Computed values

With r2SCAN+rVV10 on r2SCAN geometries, we obtain for an additional scandium atom in the amorphous Si2N2O matrix (most stable site in each amorphous cell, cell-averaged) (remark: not checked against measurements; a learned potential made the glass; the guest binds to a flaw of the glass in some cells) a (3+/+) level relative to the valence band maximum of 0.52 eV.
With DD-RSH-CAM, we obtain for Rh substituting for Al (Rh_Al) in rhombohedral lanthanum aluminium oxide [R-3c] (remark: less sure for a partly filled d or f shell; r2SCAN misplaces the host's 4f levels; a charge may not be stable; the host's gap may be too wide) a (-/2-) level relative to the valence band maximum of 6.16 eV and a (-/2-) level's depth below the conduction band minimum of 0.25 eV.
Calculations on Li on Mg's site next to Na on Mg's site in MgO [Fm-3m] (in its lowest form at each charge) with DD-r2SCAN (remark: the pair may not be bound; not checked against measurements) yield a (-/2-) level relative to the valence band maximum of 2.12 eV, a pressure coefficient of the (-1/-2) transition level relative to the valence band maximum of 7 meV/GPa and a pressure coefficient of the depth of the (-1/-2) charge transition level below the conduction band edge of 58 meV/GPa.
Calculations on Pd dissolved interstitially in amorphous silicon nitride SiN:H with 20% H (most stable site in each amorphous cell, cell-averaged) with HSE06 on r2SCAN geometries (remark: not checked against measurements; the glass is a bond-switching model; the guest binds to a flaw of the glass in some cells) yield a (2+/+) level relative to the valence band maximum of 1.22 eV, a (+/0) level relative to the valence band maximum of 1.88 eV and a (0/-) level relative to the valence band maximum of 3.60 eV.
With HSE, we obtain for Nb substituting for Zn (Nb_Zn) in ordered ZnSe0.25S0.75 [P-43m] (alloy with an ordered atomic arrangement) (remark: less sure for a partly filled d or f shell; a charge may not be stable; the host's gap may be too narrow) a (3+/2+) level relative to the valence band maximum of 0.16 eV and a (3+/2+) level's depth below the conduction band minimum of 2.87 eV.
With r²SCAN, we obtain for N substituting for O paired with an interstitial H atom (N_O–H_i) in beta-gallium sesquioxide (O site surrounded by 3 Ga atoms averaging 1.91 Å away, m_tot(q = +3) = 1 μB, m_tot(q = +2) = 0 μB, q = +2 not in its ground-state configuration) (remark: the pair isn't bound at some charges; this method missed its lab check) a (3+/2+) level relative to the valence band maximum of 0.95 eV and a (3+/2+) level's depth below the conduction band minimum of 2.07 eV.
With r2SCAN+rVV10 on r2SCAN geometries, we obtain for one additional Ni atom in a low-density amorphous SiO2 network (most stable site in each amorphous cell, cell-averaged) (remark: not checked against measurements; the glass is a bond-switching model) a (2+/+) level relative to the valence band maximum of 1.32 eV, a (+/0) level relative to the valence band maximum of 3.90 eV and a (0/-) level relative to the valence band maximum of 4.94 eV.
With HISS, we obtain for W substituting for Hf (W_Hf) in ferroelectric orthorhombic hafnium(IV) oxide (spin magnetic moments of 2 and 3 μB in charge states 0 and -1, respectively) (remark: this method missed its lab check) a (0/-) level relative to the valence band maximum of 5.46 eV and a (0/-) level's depth below the conduction band minimum of 1.51 eV.
With HISS, we obtain for Co substituting for Ga (Co_Ga) in zincblende gallium monophosphide (spin magnetic moments of 2 and 3 μB in charge states 0 and -1, respectively) (remark: depends on the cell's size; this method missed its lab check) a (0/-) level relative to the valence band maximum of 0.15 eV and a (0/-) level's depth below the conduction band minimum of 2.39 eV. When GaP (F-43m) is measured, the defect level above the valence band is 0.41 eV (for Co, acceptor, Ga site) and the defect level below the conduction band is 0.33 eV (for Co, acceptor, one of two levels).
Calculations on La substituting for Zr paired with an O monovacancy (La_Zr–V_O) in ordered Hf0.5Zr0.5O2 [Pc] (at an O site coordinated by 1 Hf and 2 Zr (mean distance 2.11 Å), magnetic moment 1 μB in charge state +2 and 0 μB in charge state +1) with HISS (remark: the host itself traps this carrier about as well; this method missed its lab check) yield a (2+/+) level relative to the valence band maximum of 0.86 eV and a (2+/+) level's depth below the conduction band minimum of 5.64 eV.
Calculations on Pt at a substitutional site (Pt_C) in diamond (carbon) (spin magnetic moments of 3 and 2 μB in charge states -1 and -2, respectively) with DD-r2SCAN yield a (-/2-) level relative to the valence band maximum of 5.45 eV and a (-/2-) level's depth below the conduction band minimum of 0.13 eV.
Calculations on an interstitial Ta atom (Ta_i) in zircon-type hafnium(IV) silicate with G0W0@r2SCAN + r2SCAN relaxation energies (remark: a lower state may be missing; spin-orbit coupling matters here, and is left out; less sure for a partly filled d or f shell; an unsure finite-size correction; the host's gap may be too narrow; not converged with the cell's size; not checked against measurements) yield a (5+/4+) level relative to the valence band maximum of 2.54 eV, a (4+/3+) level relative to the valence band maximum of 3.30 eV, a (3+/2+) level relative to the valence band maximum of 4.19 eV and a (4-/5-) level relative to the valence band maximum of 7.08 eV.
With HISS, we obtain for Re substituting for Al (Re_Al) in corundum (aluminum(III) oxide) (spin magnetic moments of 0 and 1 μB in charge states +4 and +3, respectively) (remark: an unsure charge correction; this method missed its lab check) a (4+/3+) level relative to the valence band maximum of 0.77 eV and a (4+/3+) level's depth below the conduction band minimum of 8.67 eV.
With G0W0@r2SCAN + r2SCAN relaxation energies, we obtain for an interstitial Ag atom (Ag_i) in cubic dysprosium sesquioxide (remark: a lower state may be missing; the guest may have taken a host atom's site; less sure for a partly filled d or f shell; the carriers may be the host's own; the host's gap may be too narrow; not converged with the cell's size; not checked against measurements) a (+/-) level relative to the valence band maximum of 4.49 eV.
With DD-r2SCAN, we obtain for Ti substituting for Y (Ti_Y) in cubic yttrium sesquioxide (6-coordinate Y site, mean Y–O bond length 2.28 Å, spin-only moments 1 μB (charge 0) and 2 μB (charge -1)) a (0/-) level relative to the valence band maximum of 5.86 eV and a (0/-) level's depth below the conduction band minimum of 0.95 eV.
Calculations on Cd substituting for In (Cd_In) in indium monoantimonide-I with DD-RSH-CAM + a hydrogenic model with r2SCAN's band mass (remark: an unsure finite-size correction; spin-orbit coupling matters here, and is left out; this method missed its lab check) yield a (0/-) level relative to the valence band maximum of 0.02 eV and a (0/-) level's depth below the conduction band minimum of 0.42 eV. When InSb (zincblende, F-43m) is measured, the defect level above the valence band is 9.86 meV, or 0.00986 eV (for Cd, acceptor).